Formula; Space group; Functional; E_f [eV/atom]; lab value
thorium nitride bromide (ThNBr); P4/nmm, No. 129; r²SCAN+rVV10; -2.3; -
Pm2Pd6B; P4/mmm, No. 123; DFT-r2SCAN; -0.8; -
HPO3; P21, No. 4; r²SCAN+D4; -1.9; HPO3 (phase not stated): formation enthalpy -948.5 kJ/mol (single crystal, 298.15 K, relative to white phosphorus)
Sr2SeBr2; P-3m1, No. 164; r²SCAN+rVV10; -2.4; -
ScIr3B2; P-62m; DFT-PBE; -0.6; -
ZnTaO3F; Pc, No. 7; r²SCAN+rVV10; -2.8; -
NbMnH7; C2/c, No. 15; DFT-r2SCAN; 0.0; -
HfPdSb; F-43m; DFT-PBE; -0.5; -
Sr2HfReO6; P21/c, No. 14; DFT-r2SCAN; -3.0; -
Mg2HfZrN4; R-3m; DFT-HSE06; -1.5; -
TmHf4Ni5; Amm2; DFT-r2SCAN; -0.5; -
CsSrMn2Sb4; P4mm; DFT-r2SCAN; -0.6; -
TlSrHfF7; Cmcm; DFT-r2SCAN; -3.7; -
Sc2TiCo2; I4/mmm, No. 139; DFT-PBEsol; -0.3; -
thorium disilicide (ThSi2); I41/amd, No. 141; DFT-r2SCAN; -0.6; formation enthalpy -42 kcal/mol, or -0.607 eV/atom (Cc (tetragonal, α), 298 K)
AgHgVO4; C2/c, No. 15; DFT-r2SCAN; -1.4; -
GdPt4In; F-43m, No. 216; DFT-r2SCAN; -0.9; -
RbMnFeF6; F-43m; r²SCAN+U; -2.9; -
Dy2NiB6; P4/mbm; DFT-PBE; -0.6; -
NaFe3O2N2; Pc, No. 7; DFT-r2SCAN; -0.9; -
hexagonal cesium nickel fluoride; P63/mmc, No. 194; r²SCAN+U; -2.6; -
titanium azide trichloride (Ti(N3)Cl3); P-1, No. 2; r²SCAN+rVV10; -0.9; -
Mn2FeO4; Fd-3m, No. 227; DFT-r2SCAN; -1.9; -
PbYMn2O6; Pmc21, No. 26; DFT-r2SCAN; -2.4; -